Simulation summary

r²SCAN (on a learned potential's structures, which DFT didn't relax again where its forces were small, with any size correction from that potential's own relaxations) run on zircon GdVO4, ion: H, by: interstitial, directions: 1 finished: migration barrier for interstitial H along the easiest path = 0.38 eV